Computed values

| formula | case | method | remark | result |
|---|---|---|---|---|
| gaseous HfClBr3⁺ | doublet, cation of: tribromochlorohafnium | ωB97X-D3(BJ) | - | Hirshfeld charge on Hf 0.73 e; Hirshfeld charge on Cl -0.06 e; least positive Hirshfeld charge at a single Br center 0.00 e; highest q_Hirshfeld among the Br atoms 0.17 e; Hirshfeld spin on Hf -0.01; Hirshfeld spin on Cl 0.00 |
| gaseous HfF3(NMe2)⁺ | doublet, cation of: (dimethylamido)trifluorohafnium | ωB97X-D3(BJ) | a structure keeps a stray imaginary mode | Hirshfeld charge on Hf 1.13 e; Hirshfeld partial charge on each fluorine atom -0.23 e; Hirshfeld charge of the dimethylamido group 0.55 e; Hirshfeld spin on Hf 0.04; Hirshfeld N_α − N_β for each F atom 0.01; Hirshfeld spin population on the dimethylamido ligand 0.95 |
| gaseous HfHF2 | name: difluorohydridohafnium | ωB97X-D3(BJ) | - | Hirshfeld charge on Hf 0.75 e; Hirshfeld charge on H -0.19 e; Hirshfeld partial charge on each fluorine atom -0.28 e; Hirshfeld spin on Hf 0.96; Hirshfeld spin on H 0.02; Hirshfeld N_α − N_β for each F atom 0.01 |
| gaseous Hf(NMe2)2(OH) | name: bis(dimethylamido)(hydroxo)hafnium | ωB97X-D3(BJ) | - | Hirshfeld charge on Hf 0.56 e; net Hirshfeld charge of each dimethylamido group -0.16 e; Hirshfeld partial charge of the OH fragment -0.23 e; Hirshfeld spin on Hf 0.94; Hirshfeld spin population ρ_s of each NMe₂ ligand 0.02; Hirshfeld spin on the coordinated OH group 0.02 |
| gaseous HfH(iPr)3 | name: hydridotriisopropylhafnium | ωB97X-D3(BJ) | - | Hirshfeld charge on Hf 0.63 e; Hirshfeld charge on the terminal H atom bonded to the central Hf -0.21 e; least positive Hirshfeld charge on one isopropyl ligand -0.15 e; most positive Hirshfeld charge on one isopropyl ligand -0.13 e |